Calculated properties

Calculations on a Ga atom (bonded to 4 O; to 5 O without the defect; 3.06 Å from the defect) at an O vacancy (charge +2; the missing O was bonded to 1 In and 2 Ga; nearest metals Ga at 2.1 Å, Ga at 2.3 Å, In at 2.4 Å, Ga at 3.1 Å and Ga at 3.2 Å) in non-crystalline In-Ga oxide of metal composition In:Ga = 1:5 with HSE06 on r²SCAN geometries (remark: such values missed their lab check; a learned potential made the glass; includes a lasting rearrangement of the glass) yield a ⁷¹Ga quadrupolar coupling constant C_Q of 16.5 MHz. Calculations on Ge on Si's site next to interstitial C in diamond cubic Si [Fd-3m] (net spin 0 μB at charge 0 and 1 μB at charge -1) with DFT-r2SCAN (remark: this method missed its lab check) yield a charge-state transition level (-1/0) referenced to the VBM of 0.72 eV and a charge-state transition level (-1/0) under the CBM of 0.06 eV.